Simulation summary

ωB97M(2) with measured sublimation enthalpies run on the reaction Cu(P(CH3)3)Cp(g) + 1/2 CH3CH2OH(g) → Cu(s) + CpH(g) + P(CH3)3(g) + 1/2 CH3CHO(g) (remark: the same calculation in ωB97M-V missed its lab check) finished: reaction enthalpy at 298 K = 0.66 eV
ωB97M-V with measured sublimation enthalpies run on the reaction MoO2(acac)2(g) + 1/3 H2O(g) → Mo(s) + 19/3 CO(g) + 11/3 CH4(g), acac: acetylacetonate (remark: this method missed its lab check) finished: reaction enthalpy at 298 K = 2.97 eV
ωB97M-V with measured sublimation enthalpies run on overall reaction WCl6(g) + 3 Al(CH3)3(g) → W(s) + 3 Al(CH3)Cl2(g) + 3 C2H6(g) (remark: this method missed its lab check) finished: reaction enthalpy at 298 K = -8.65 eV
ωB97M(2) with measured sublimation enthalpies run on reaction Ir(cod)Cp(g) + 69/4 O2(g) → Ir(s) + 13 CO2(g) + 17/2 H2O(g), cod: 1,5-cyclooctadiene (remark: the same calculation in ωB97M-V missed its lab check) finished: reaction enthalpy at 298 K = -74.40 eV